Calculated properties

crystalline Re₃Mo/a-Al₂O₃ gate stack, interfacial oxygen 7 nm⁻² by r2SCAN (remark: a learned potential made the glass; this method failed its lab check) → metal gate effective work function 5.275 eV
crystalline Zr₃MoN₄/a-HfSiO₄ gate stack by r2SCAN (remark: a learned potential made the glass; this method failed its lab check) → metal gate effective work function 3.981 eV
crystalline Zr₃AlN₄/a-Al₂O₃ gate stack by r2SCAN (remark: a learned potential made the glass; this method failed its lab check) → metal gate effective work function 5.126 eV
crystalline Nb₃Al/a-HfO₂ gate stack, interfacial oxygen 2 nm⁻² by r2SCAN (remark: a learned potential made the glass; this method failed its lab check) → metal gate effective work function 3.860 eV